[PBEsol] wurtzite aluminum nitride (space group P6_3mc), uniaxially strained by -2.25% along [11-20]: strain energy = 5.601 meV per atom, stress along the uniaxial loading direction (positive for tension) = -7.383 GPa
[PBEsol] GaAlAsSb (space group R3m), under uniaxial strain of +1.5% in the [0001] direction, other dimensions fixed: strain energy = 2.042 meV per atom, stress along the uniaxial loading direction (positive for tension) = 1.776 GPa
[PET-MAD-S 1.6+D3(BJ) (machine-learned potential)] La4LuSc3O12 (space group P-1), shear strain of +4.5% between the [010] and [100] directions: strain energy = 6.892 meV per atom, shear stress component = 3.593 GPa
[LDA] HfZrSi2O8 (space group C222), uniaxially strained by +1% along [100]: strain energy = 0.598 meV per atom, stress along the uniaxial loading direction (positive for tension) = 1.901 GPa
[GFN1-xTB (tight binding)] W3Se5S, two-dimensional crystal, biaxial strain ε∥ = +2%: strain energy = 9.246 meV per atom, mean in-plane stress (σxx + σyy)/2 (negative in compression) = 2.313 N/m
[PET-OMAD-S (machine-learned potential)] SnGeN2 (space group Ima2), -2.25% biaxial strain in the (001) plane, other dimensions held: strain energy = 12.28 meV per atom, average in-plane stress (σxx + σyy)/2 (tensile > 0) = -6.665 GPa
[PBE] zinc-blende gallium(III) arsenide, (001) biaxial strain, ε = +1.5%: strain energy = 3.290 meV per atom, average in-plane stress (σxx + σyy)/2 (tensile > 0) = 1.443 GPa
[PET-OMat-S (machine-learned potential)] NbMoCo6 (space group P-6m2), uniaxially strained by -2.25% along [0001]: strain energy = 7.026 meV per atom, stress along the uniaxial loading direction (positive for tension) = -8.645 GPa
[LDA] PbZnSSe (space group P3m1), uniaxially strained by -1.5% along [0001]: strain energy = 0.301 meV per atom, stress along the uniaxial loading direction (positive for tension) = -0.302 GPa
[PBE] Mg7ZnO8 (space group P2/m), -1.5% biaxial strain in the (010) plane: strain energy = 5.236 meV per atom, average in-plane stress (σxx + σyy)/2 (tensile > 0) = -5.614 GPa
[PET-MAD-S 1.6 (machine-learned potential)] GaAl3O6 (space group R3), +1% uniaxial strain along [0001]: strain energy = 1.125 meV per atom, stress along the uniaxial loading direction (positive for tension) = 3.985 GPa
[PBEsol] ScPb2TaO6 (space group Pmm2), (001) biaxial strain, ε = +1%: strain energy = 2.235 meV per atom, average in-plane stress (σxx + σyy)/2 (tensile > 0) = 2.849 GPa
[MACE-MPA-0 (machine-learned potential)] WMoO6 (space group Cmm2), -1% uniaxial strain along [100]: strain energy = 0.582 meV per atom, stress along the uniaxial loading direction (positive for tension) = -1.329 GPa
[PET-MAD-S 1.6+D3(BJ) (machine-learned potential)] Y2ScInN4 (space group R3m), (11-20) biaxial strain, ε = +1.2%: strain energy = 4.407 meV per atom, average in-plane stress (σxx + σyy)/2 (tensile > 0) = 4.352 GPa
[MACE-MPA-0 (machine-learned potential)] Hf3TiN4 (space group Cmmm), -1% biaxial strain in the (100) plane: strain energy = 3.441 meV per atom, average in-plane stress (σxx + σyy)/2 (tensile > 0) = -4.980 GPa
[PBE] Zn2SSe (space group P-4m2), +2.4% (110) biaxial strain, out-of-plane dimension fixed: strain energy = 9.198 meV per atom, average in-plane stress (σxx + σyy)/2 (tensile > 0) = 3.017 GPa
[PET-OMat-S (machine-learned potential)] TaNbGa6 (space group P4/mmm), (001) biaxial strain, ε = -1.5%: strain energy = 7.143 meV per atom, average in-plane stress (σxx + σyy)/2 (tensile > 0) = -4.904 GPa
[CHGNet 0.3.0 (machine-learned potential)] Sn6MgZnO8, two-dimensional crystal, biaxial strain ε∥ = +1%: strain energy = 1.009 meV per atom, mean in-plane stress (σxx + σyy)/2 (negative in compression) = 0.426 N/m
[CHGNet 0.3.0+D3(BJ) (machine-learned potential)] wurtzite aluminum antimonide, (0001) biaxial strain, ε = +2.25%: strain energy = 5.019 meV per atom, average in-plane stress (σxx + σyy)/2 (tensile > 0) = 1.187 GPa
[GFN1-xTB (tight binding)] wurtzite GaP (space group P63mc), -2.4% uniaxial strain along [0001]: strain energy = 5.586 meV per atom, stress along the uniaxial loading direction (positive for tension) = -3.309 GPa
[PET-OMat-S+D3(BJ) (machine-learned potential)] 2H-tungsten diselenide, +2% (0001) biaxial strain, out-of-plane dimension fixed: strain energy = 11.11 meV per atom, average in-plane stress (σxx + σyy)/2 (tensile > 0) = 4.261 GPa
[PBEsol] Ti3Co3Ge2Si (space group P-62m), (0001) biaxial strain, ε = -4.5% (remark: doubtful): strain energy = 52.79 meV per atom
[LDA] 1T-hafnium disulphide, (0001) biaxial strain, ε = -1%: strain energy = 2.388 meV per atom, average in-plane stress (σxx + σyy)/2 (tensile > 0) = -1.913 GPa
[PBEsol] Ge3Si11 (space group R3m), uniaxially strained by +0.5% along [0001]: strain energy = 0.241 meV per atom, stress along the uniaxial loading direction (positive for tension) = 0.779 GPa
[PET-OMat-S (machine-learned potential)] PbSi5 (space group C2/m), (010) biaxial strain, ε = +3%: strain energy = 17.14 meV per atom, average in-plane stress (σxx + σyy)/2 (tensile > 0) = 3.752 GPa
[PBE+D3] BiSbSeTe2 (space group C2/m), (100) biaxial strain, ε = -1.5%: strain energy = 3.493 meV per atom, average in-plane stress (σxx + σyy)/2 (tensile > 0) = -1.181 GPa
[PBE+D3(BJ)] SnSiGe2 (space group P-4m2), uniaxially strained by -2% along [100]: strain energy = 3.464 meV per atom, stress along the uniaxial loading direction (positive for tension) = -2.125 GPa
[SevenNet-0 (machine-learned potential)] α-silicon nitride, (10-10) biaxial strain, ε = -1.5%: strain energy = 6.847 meV per atom, average in-plane stress (σxx + σyy)/2 (tensile > 0) = -6.976 GPa
[PET-MAD-S 1.6+D3(BJ) (machine-learned potential)] SrCaZrTiO6 (space group I-4), under uniaxial strain of +2% in the [100] direction, other dimensions fixed: strain energy = 4.048 meV per atom, stress along the uniaxial loading direction (positive for tension) = 5.149 GPa
[PET-OMat-S (machine-learned potential)] Ir4Ni4Ge3Si5 (space group Pm), +3.6% shear strain between [100] and [001]: strain energy = 5.480 meV per atom, shear stress component = 3.472 GPa
[PBE] GaInAsSb (space group Pmm2), shear strain of +4.5% between the [100] and [010] directions: strain energy = 3.322 meV per atom, shear stress component = 0.801 GPa
[MACE-MPA-0 (machine-learned potential)] mikasaite (Fe2S3O12), (0001) biaxial strain, ε = -2%: strain energy = 2.460 meV per atom, average in-plane stress (σxx + σyy)/2 (tensile > 0) = -1.434 GPa